Formula; Symmetry; System; Method; Result
SrPrEuNbO6; P-1; -; r2SCAN+rVV10; ΔE_f -3.32 eV per atom
triclinic Ag2HgSnTe2Se2; P1; NM calculation; r2SCAN+rVV10; "crystallographic density D_x 6.49 g/cm³; cohesive energy E_c 2.82 eV per atom"
FeSb3C8N8H20F24; P1; -; r2SCAN+rVV10; "crystallographic density D_x 2.76 g/cm³; signed distance to the hull of all other phases (positive above) 200 meV/atom; cohesive energy E_c 4.06 eV per atom"
orthorhombic Cu2SiTe2Se; Cmc21; -; HSE06 with spin-orbit coupling; calculated electronic band gap 0.95 eV